First-principles data

B-niobium pentoxide, phosphorus substitutional on oxygen, 4e site, 2-fold Nb coordination, ⟨d⟩ = 1.93 Å / DD-RSH-CAM (remark: a charge may not be stable; this method missed its lab check) / E(-/4+) - E_VBM: 4.07 eV / E_CBM - E(-/4+): 0.90 eV
2H-WS2 [P63/mmc], interstitial Cu / r2SCAN+rVV10 with HSE06 band edges + a hydrogenic model with r2SCAN's band mass (remark: a lower state may be missing; less sure for a partly filled d or f shell) / E(0/+) - E_VBM: 1.50 eV / E_CBM - E(0/+): 0.08 eV
2H-molybdenum diselenide, hydrogen in an interstitial position / DD-RSH-CAM (remark: not checked against measurements) / E(0/+) - E_VBM: 0.91 eV / E_CBM - E(0/+): 0.48 eV
zinc-blende gallium arsenide, complex of a silicon substitutional on gallium and an arsenic monovacancy, M_tot = 1 μ_B at q = +1, M_tot = 0 μ_B at q = 0 / DD-r2SCAN (remark: one charge is never the lowest (negative U)) / E(0/+) - E_VBM: 0.34 eV / E_CBM - E(0/+): 1.01 eV
α-alumina [R-3c, rhombohedral], hafnium substitutional on aluminum, M_tot = 0 μ_B at q = -1, M_tot = 1 μ_B at q = -2 / HSE06 / E(2-/-) - E_VBM: 7.96 eV / E_CBM - E(2-/-): 0.15 eV
HfZrO4 (HZO) [Cmmm, orthorhombic], phosphorus substitutional on oxygen, Wyckoff 4g, CN = 1 (Hf) + 2 (Zr), ⟨d⟩ = 2.10 Å / r2SCAN with HSE06 band edges (remark: an unsure finite-size correction; the host's gap may be too narrow; this method missed its lab check) / E(3+/5+) - E_VBM: 2.97 eV / E_CBM - E(3+/5+): 2.33 eV
B-Ta2O5 [C2/c], Ge on Ta's site / G₀W₀@r2SCAN + r2SCAN relaxation energies (remark: the carriers may be the host's own; a charge may not be stable; the host's gap is unsure; the carriers probably lie mostly on the host's atoms; not converged with the cell's size; not checked against measurements) / E(0/+) - E_VBM: 0.87 eV
Al on Mo's site in free-standing monolayer 2H-MoTe2 / rev-vdW-DF2 (remark: such values missed their lab check) / E(0/+) - E_VBM: -0.16 eV / E_CBM - E(0/+): 1.27 eV / (+1/0) charge transition level relative to the vacuum level: -5.24 eV / E(-/0) - E_VBM: 0.60 eV / E_CBM - E(-/0): 0.50 eV / (0/-1) charge transition level relative to the vacuum level: -4.48 eV
AlIn3As4 [P-43m, cubic], cobalt substitutional on indium, ordered phase of the alloy / r2SCAN+rVV10 with HSE06 band edges (remark: not converged with the cell's size; spin-orbit coupling matters here, and is left out; less sure for a partly filled d or f shell; this method missed its lab check) / E(-/0) - E_VBM: 0.22 eV / E_CBM - E(-/0): 0.82 eV
Nb_Mo with adjacent adsorbed H in monolayer 2H-MoS2 without substrate / rev-vdW-DF2 (remark: the same atoms are lower as another defect; such values missed their lab check) / E(-/0) - E_VBM: 1.96 eV / E_CBM - E(-/0): -0.24 eV / (0/-1) charge transition level relative to the vacuum level: -4.20 eV
zinc-blende aluminum antimonide, silicon in an interstitial position / DD-RSH-CAM (remark: a lower state may be missing; spin-orbit coupling matters here, and is left out; a charge may not be stable; this method missed its lab check) / E(+/2+) - E_VBM: 0.79 eV / E_CBM - E(+/2+): 1.00 eV / E(0/+) - E_VBM: 0.98 eV / E_CBM - E(0/+): 0.81 eV
monoclinic gallium oxide, complex of a chlorine substitutional on oxygen and a lithium substitutional on gallium, global-minimum configuration found for each charge state / DD-r2SCAN (remark: not checked against measurements) / E(-/0) - E_VBM: 2.09 eV / linear pressure coefficient of ε(0/-1) − E_VBM: -8 meV/GPa / rate of change with pressure of EC − ET for the (0/-1) level: 53 meV/GPa
ZnInGaO4 (indium gallium zinc oxide) [R3m, rhombohedral], calcium substitutional on gallium / r2SCAN with HSE06 band edges + a polaron self-interaction correction (remark: the host's gap may be too narrow; this method missed its lab check) / E(-/0) - E_VBM: 0.86 eV / E_CBM - E(-/0): 2.16 eV
monoclinic HfO2 [P21/c], interstitial Co, net spin 2 μB at charge +1 and 1 μB at charge 0, in a metastable form at charge 0 / r²SCAN (remark: this method missed its lab check) / E(0/+) - E_VBM: 3.61 eV / E_CBM - E(0/+): 0.98 eV
wurtzite aluminum nitride, silicon substitutional on nitrogen, M_tot = 2 μ_B at q = +1, M_tot = 1 μ_B at q = 0 / r²SCAN (remark: this method missed its lab check) / E(0/+) - E_VBM: 1.74 eV / E_CBM - E(0/+): 3.16 eV [experimental value: AlN (P63mc): defect level below the conduction band 0.32 eV (for Si, donor, activation energy, Hall effect)]
freestanding GaSe monolayer with one Se atom replaced by OH / dielectric-dependent range-separated hybrid r2SCAN (remark: such values missed their lab check) / E(0/+) - E_VBM: 1.98 eV / E_CBM - E(0/+): 1.76 eV / (+1/0) charge transition level relative to the vacuum level: -4.82 eV / E(-/0) - E_VBM: 2.39 eV / E_CBM - E(-/0): 1.35 eV / (0/-1) charge transition level relative to the vacuum level: -4.40 eV